Computed values

At the r2SCAN+rVV10 level, a slab model of the orthorhombic Pca21 HfO₂ (001) surface (free-standing, 6 cation layers) (polar along c, 1×2 lateral cell, O²⁻ excess on the positive face and equal deficit on the negative face, each 1 per 52 Å²) (remark: not checked against measurements) shows a tensile (+) or compressive (−) surface stress along the cell's 5.01 Å axis of -0.10 N/m, a surface stress perpendicular to the 5.01 Å cell edge (tensile positive) of 1.55 N/m and an absolute shear surface stress along the 5.01 Å lattice vector of 0.55 N/m.